Computed values

Crystal  Symmetry  System  experimental value  Functional  Remark  Ionization potential [eV]
Ge1 Sb1 Te3  R-3  (10-14) surface, terminated by Te over Te, Sb and Ge, from the bulk band edges  -  hybrid DFT (HSE06)  -  4.92
molybdenum ditelluride  P6₃mc  (0001) surface, terminated by Te over Mo, Te and Te, from the bulk band edges  MoTe2 (P63/mmc): ionisation energy 4.9 eV ((0001) face, photoemission)  r²SCAN+rVV10  -  5.08
Cl1 O3 Pb1 V1  Pnma  (0 0 1) surface, terminated by O over PbO₂, from the bulk band edges  -  r²SCAN+rVV10  -  7.70
Hg4 Mg1 Te5  I-4m2  (0 0 1) surface, terminated by half a plane of Hg over Te, Hg, Te, Hg, Te and Hg, from the bulk band edges  -  hybrid DFT (HSE06)  -  5.18
SrGeWO6  P312  (11-20) surface, ending in half a plane of O over half a plane of O and O, from the bulk band edges  -  DFT (r2SCAN)  -  8.26
C₁₆H₂₀CoN₁₄S₂  P-1  (1 0 1) surface, terminated by S over H, half a plane of H₄N₂, 2 C, C₂HN and H, from the bulk band edges  -  hybrid DFT (HSE06)  -  6.20
Co2FeO4  Imma  (110) surface, ending in half a plane of Co over CoFeO4, from the bulk band edges  -  r²SCAN+U  -  5.09
Bi1 Ca1 O6 Ru1  P-31c  (2-1-12) surface, terminated by O over half a plane of CaO₂ and O, from the bulk band edges  -  DFT (r2SCAN)  -  6.13
Y2Se3  Fddd  (010) surface, ending in Y2Se3 over Y2Se3, from the bulk band edges  -  r²SCAN+rVV10  -  5.58
α'-strontium orthosilicate  -  (1 0 0) surface, terminated by Sr over O, 2 O, Si and Sr₂O₂, from the bulk band edges  -  hybrid DFT (HSE06)  -  6.33
Ag2 Ge1 S4 Sn1  Pmn2₁  (1 2 0) surface, terminated by Sn over AgS₂ and S, from the bulk band edges  -  DFT (r2SCAN)  -  5.50
Bi2 Ga1 Ni1 O6  R3  (0001) surface, terminated by Ga over 3 O, from the bulk band edges  -  hybrid DFT (HSE06)  -  5.46
BeSnAsP  Cc  (20-1) surface, ending in As over Be, from the bulk band edges  -  DFT (r2SCAN)  -  5.04
rubidium calcium bromide  Pnma  (0 1 0) surface, terminated by RbBr over Br, from the bulk band edges  -  r²SCAN+rVV10  -  6.30
Lu6Ge4O17  P2/c  (10-1) surface, ending in O (out of LuO3) over O, Ge, Lu, 2 O, LuO2 (out of LuO3) and LuO, from the bulk band edges  -  DFT (r2SCAN)  -  7.20
strontium disulfide  I4/mcm  (1 1 2) surface, terminated by half a plane of Sr₂S₂ over S, from the bulk band edges  -  DFT (r2SCAN)  -  3.83
Ag5 F8 In1  C2/m  (1 1 0) surface, terminated by half a plane of Ag over Ag and F, from the bulk band edges  -  DFT (r2SCAN)  -  6.67
palladium tetrafluoride  Fdd2  (0 1 0) surface, terminated by half a plane of F over half a plane of F and Pd, from the bulk band edges  -  hybrid DFT (HSE06)  The electron affinity lies outside the usual range, so it may be wrong  12.78
calcium nitride fluoride  Fd-3m  (2 1 0) surface, terminated by Ca over Ca₂N₂F₂, from the bulk band edges  -  hybrid DFT (HSE06)  -  3.29
Br5 C1 K2 O1 Os1  Pnma  (1 0 0) surface, terminated by O over Br, C and OsBr₂, from the bulk band edges  -  r²SCAN+rVV10  -  6.45
zinc oxide  P6₃mc  (10-10) surface, terminated by half a plane of ZnO over ZnO, from the bulk band edges  ZnO (zincite, P63mc): ionisation energy 7.8 eV (film, nanostructure, nanocrystalline coating, surface not cleaned in vacuum, XPS valence band edge)  DFT (r2SCAN)  -  5.90
MgB7  Imma  (110) surface, ending in half a plane of Mg over 2 B, from the bulk band edges  -  hybrid DFT (HSE06)  -  5.54
B2 Be2 Ca1 F1 Na1 O6  Cc  (0 1 0) surface, terminated by Be₂O (out of Be₂B₂O₂) over F, O, O, B₂O (out of Be₂B₂O₂) and O, from the bulk band edges  -  hybrid DFT (HSE06)  -  7.94
GeB3  Imma  (010) surface, ending in half a plane of Ge over Ge, from the bulk band edges  -  hybrid DFT (HSE06)  -  5.71
sodium trithiophosphate  Cmc2₁  (1 0 0) surface, terminated by Na over S, from the bulk band edges  -  DFT (r2SCAN)  -  5.52
S3 Se1 Si2  Cm  (4 0 -1) surface, terminated by S over S, from the bulk band edges  -  r²SCAN+rVV10  -  6.33
potassium hexafluoroaurate  R-3m  (11-20) surface, terminated by 2 F over KAuF₂, from the bulk band edges  -  hybrid DFT (HSE06)  -  10.81
Cr1 K1 O7 V2  P2/c  (1 0 0) surface, terminated by half a plane of K over O, from the bulk band edges  -  hybrid DFT (HSE06)  -  5.28
BaSn2S5  Pccn  (011) surface, ending in S over S and S, from the bulk band edges  -  r²SCAN+rVV10  -  6.28
Ba8Ni6N7  C2/c  (11-1) surface, ending in half a plane of Ba over BaNi and N, from the bulk band edges  -  hybrid DFT (HSE06)  -  2.83
Ag1 Cd1 Cu1 Se4 Si1  I-4  (0 0 1) surface, terminated by Ag (out of AgCu) over 2 Se, from the bulk band edges  -  hybrid DFT (HSE06)  -  5.30
W(PO4)F  C2/c  (110) surface, ending in half a plane of W over F, from the bulk band edges  -  r²SCAN+U  -  6.90